Calculated properties

We ran DFT (r2SCAN) on TaV2CAs (No. 63) and found that its volume is 12.8 Å³ per atom. When Sn2SbSe2I3 (Cmc21) is calculated with r²SCAN+rVV10, the magnetic moment is 0.00 μB per atom. When NbPdP8 (P-31c) is calculated with DFT (r2SCAN), the volume is 16.1 Å³ per atom. We ran r²SCAN+rVV10 on Rb4AuCl5 (C2/m) and found that its magnetic moment is 0.00 μB per atom. When ZrTiW (No. 74) is calculated with DFT (PBE), the magnetic moment is 0.00 μB per atom. We ran hybrid DFT (HSE06) on BaZnF4 (Cmc21) and found that its theoretical least direct gap is 7.16 eV. When HgCd2I6 (No. 9) is calculated with DFT (PBE), the magnetic moment is 0.00 μB per atom. When Sr2RhH5 (I4mm) is calculated with hybrid DFT (HSE06), the theoretical least direct gap is 1.29 eV.